Computed values

r²SCANh run on NdTiTaO6 in Pna21 finished: ion-clamped dielectric constant = 4.87, lowest zone-centre optical mode frequency = 56 cm-1, max. Gamma-point phonon frequency (incl. LO/TO splitting) = 871 cm-1
HSE06, on the structure from r²SCAN+U run on TiV2O6 in Amm2 finished: ion-clamped dielectric constant = 6.79
HSE06, on the structure from r²SCAN+U run on SrW2O6 in C2/m finished: ion-clamped dielectric constant = 4.29
r²SCANh run on Na3AgAu2Se3 in C2/m finished: ion-clamped dielectric constant = 4.69, lowest zone-centre optical mode frequency = 10 cm-1, max. Gamma-point phonon frequency (incl. LO/TO splitting) = 257 cm-1
r²SCANh run on MgZnWO4F2 in P2/c finished: ion-clamped dielectric constant = 3.55, lowest zone-centre optical mode frequency = 41 cm-1, max. Gamma-point phonon frequency (incl. LO/TO splitting) = 936 cm-1
r²SCANh run on ZnTiMoO6 in R3 finished: ion-clamped dielectric constant = 4.89, lowest zone-centre optical mode frequency = 51 cm-1, max. Gamma-point phonon frequency (incl. LO/TO splitting) = 902 cm-1
r²SCANh run on Sb12SiO20 in I23 finished: ion-clamped dielectric constant = 5.32, lowest zone-centre optical mode frequency = -62 cm-1, max. Gamma-point phonon frequency (incl. LO/TO splitting) = 865 cm-1
r2SCAN meta-GGA run on CaSnTe2 in P4/mmm finished: ion-clamped dielectric constant = 22.42
r2SCAN meta-GGA run on NaCa2AlSe4 in Pmn21 finished: ion-clamped dielectric constant = 4.91, lowest zone-centre optical mode frequency = 57 cm-1, max. Gamma-point phonon frequency (incl. LO/TO splitting) = 375 cm-1, mean infrared-active phonon frequency = 126 cm-1
HSEsol run on Cd2ZnGaSi2As5S in P1 finished: ion-clamped dielectric constant = 9.30, lowest zone-centre optical mode frequency = 52 cm-1, max. Gamma-point phonon frequency (incl. LO/TO splitting) = 466 cm-1
HSEsol run on GaAlSb2 in P-4m2 finished: ion-clamped dielectric constant = 11.71, lowest zone-centre optical mode frequency = 64 cm-1, max. Gamma-point phonon frequency (incl. LO/TO splitting) = 347 cm-1
PBE0 run on Ba3Si6O7(CN2)2N4 in P1 finished: ion-clamped dielectric constant = 2.98, lowest zone-centre optical mode frequency = 7 cm-1, max. Gamma-point phonon frequency (incl. LO/TO splitting) = 2337 cm-1